Task: estimate the r2SCAN result for an O atom (bonded to 1 In and 2 Ga at 1.85 to 2.21 Å) in low-density amorphous InGaZnO4 (5.53 g/cm³) (defect-free, melt-quenched sample 3) (remark: such values missed their lab check; a learned potential made the glass).
Answer: ¹⁷O quadrupolar coupling constant C_Q 4.27 MHz and quadrupolar asymmetry 0.39